compound	case	method	vibrational wavenumber in the harmonic approximation using a cell with 72 sites and a single k point [cm^-1]
GaN	F on the N site neighboring a H interstitial defect, charge +1, C1 symmetry, local vibrational mode: the 2nd highest of 4	PBEsol at r2SCAN's lattice	958